DFT results

unsupported 6-cation-layer slab model of the rutile (P42/mnm) TiO2 (110) surface, 2×1 surface cell, unpassivated surfaces, 1 Al_Ti and 1 F_O co-doping per 38 Å² supercell, dopants in the central layers of the slab by r²SCAN+rVV10 (remark: not checked against measurements) -> layer-resolved mean bond-vector change on doping, cation layer 1 from either surface, face-averaged 0.01 Å, layer-resolved mean bond-vector change on doping, cation layer 2 from either surface, face-averaged 0.02 Å, layer-resolved mean bond-vector change on doping, cation layer 3 from either surface, face-averaged 0.11 Å
a free-standing (001) film of 6 cation layers cut from polar orthorhombic (Pca21) HfO2, polar axis c, 1×2 cell, with 2 × (OH⁻ added on the positive face and H⁺ added on the negative face), doped with 1 Y for Hf and 1 interstitial H per 52 Å² cell, dopants in the middle layers by r²SCAN+rVV10 (remark: not checked against measurements) -> mean change on doping in the bond vectors of cation layer 1, counted from the polarization's positive face 0.01 Å, mean change on doping in the bond vectors of cation layer 2, counted from the polarization's positive face 0.01 Å, mean change on doping in the bond vectors of cation layer 3, counted from the polarization's positive face 0.04 Å, mean change on doping in the bond vectors of cation layer 4, counted from the polarization's positive face 0.15 Å, mean change on doping in the bond vectors of cation layer 5, counted from the polarization's positive face 0.49 Å, mean change on doping in the bond vectors of cation layer 6, counted from the polarization's positive face 0.62 Å
free-standing (101) slab of tetragonal (P42/nmc) Hf0.5Zr0.5O2 with 6 cation layers, indexed on a 3.6 × 3.6 × 5.2 Å cell, Hf and Zr in alternate planes, with 2 H2O taken up on each face, doped with 1 Sr for Hf and 1 O vacancy per 45 Å² cell, dopants in the middle layers by r²SCAN+rVV10 (remark: not checked against measurements; sensitive to the arrangement of H) -> layer-resolved mean bond-vector change on doping, cation layer 1 from the higher-E_vac face of the pristine film 0.18 Å, layer-resolved mean bond-vector change on doping, cation layer 2 from the higher-E_vac face of the pristine film 0.35 Å, layer-resolved mean bond-vector change on doping, cation layer 3 from the higher-E_vac face of the pristine film 0.56 Å, layer-resolved mean bond-vector change on doping, cation layer 4 from the higher-E_vac face of the pristine film 0.43 Å, layer-resolved mean bond-vector change on doping, cation layer 5 from the higher-E_vac face of the pristine film 0.12 Å, layer-resolved mean bond-vector change on doping, cation layer 6 from the higher-E_vac face of the pristine film 0.08 Å
a free-standing (111) film of 6 cation layers cut from polar orthorhombic (Pca21) HfO2, polar axis c, with 1 × (OH⁻ added on the positive face and H⁺ added on the negative face), doped with 2 Al for Hf and 1 O vacancy per 45 Å² cell, dopants in the outermost cation layer at the polarization's positive face by r²SCAN+rVV10 (remark: not checked against measurements; includes a lasting rearrangement of the host) -> mean change on doping in the bond vectors of cation layer 1, counted from the polarization's positive face 0.92 Å, mean change on doping in the bond vectors of cation layer 2, counted from the polarization's positive face 0.13 Å, mean change on doping in the bond vectors of cation layer 3, counted from the polarization's positive face 0.02 Å, mean change on doping in the bond vectors of cation layer 4, counted from the polarization's positive face 0.01 Å, mean change on doping in the bond vectors of cation layer 5, counted from the polarization's positive face 0.00 Å, mean change on doping in the bond vectors of cation layer 6, counted from the polarization's positive face 0.00 Å
a free-standing (001) film of 6 cation layers cut from monoclinic (P21/c) ZrO2, 2×1 cell, bare, doped with 2 Gd for Zr and 1 O vacancy per 54 Å² cell, dopants in the second cation layer by r²SCAN+rVV10 (remark: not checked against measurements; includes a lasting rearrangement of the host) -> mean Δ bond vector, doped vs undoped, in cation layer 1 from the dopant-side face 0.74 Å, mean Δ bond vector, doped vs undoped, in cation layer 2 from the dopant-side face 0.44 Å, mean Δ bond vector, doped vs undoped, in cation layer 3 from the dopant-side face 0.07 Å, mean Δ bond vector, doped vs undoped, in cation layer 4 from the dopant-side face 0.03 Å, mean Δ bond vector, doped vs undoped, in cation layer 5 from the dopant-side face 0.01 Å, mean Δ bond vector, doped vs undoped, in cation layer 6 from the dopant-side face 0.01 Å
freestanding HfO2 membrane with (111) faces and 6 cation layers, derived from the polar oIII polymorph (Pca2_1), polar axis c, with 1 × (OH⁻ added on the positive face and H⁺ added on the negative face), doped with 1 La for Hf and 1 interstitial H per 45 Å² cell, dopants in the middle layers by r²SCAN+rVV10 (remark: not checked against measurements) -> mean change on doping in the bond vectors of cation layer 1, counted from the polarization's positive face 0.01 Å, mean change on doping in the bond vectors of cation layer 2, counted from the polarization's positive face 0.02 Å, mean change on doping in the bond vectors of cation layer 3, counted from the polarization's positive face 0.10 Å, mean change on doping in the bond vectors of cation layer 4, counted from the polarization's positive face 0.23 Å, mean change on doping in the bond vectors of cation layer 5, counted from the polarization's positive face 0.07 Å, mean change on doping in the bond vectors of cation layer 6, counted from the polarization's positive face 0.02 Å
a free-standing (101) film of 6 cation layers cut from tetragonal (P42/nmc) Hf0.5Zr0.5O2, indexed on a 3.6 × 3.6 × 5.2 Å cell, Hf and Zr in alternate planes, bare, doped with 2 Nd for Hf and 1 O vacancy per 45 Å² cell, dopants in the middle layers by r²SCAN+rVV10 (remark: not checked against measurements; includes the doped film's leaving its phase) -> layer-resolved mean bond-vector change on doping, cation layer 1 from either surface, face-averaged 0.52 Å, layer-resolved mean bond-vector change on doping, cation layer 2 from either surface, face-averaged 0.52 Å, layer-resolved mean bond-vector change on doping, cation layer 3 from either surface, face-averaged 0.51 Å
unsupported 6-cation-layer ZrO2 (001) slab cleaved from the monoclinic P21/c phase, p(2×1), clean surfaces, 2 substitutional Al at Zr sites with 1 O vacancy per 54 Å² cell, dopants in the middle of the film by r²SCAN+rVV10 (remark: not checked against measurements; the doped film is only metastable) -> layer-resolved mean bond-vector change on doping, cation layer 1 from either surface, face-averaged 0.11 Å, layer-resolved mean bond-vector change on doping, cation layer 2 from either surface, face-averaged 0.18 Å, layer-resolved mean bond-vector change on doping, cation layer 3 from either surface, face-averaged 0.47 Å